Simulation summary

CdZn₅Te₆ [P31m] by DFT-PBEsol → average electron effective mass 0.08 m_e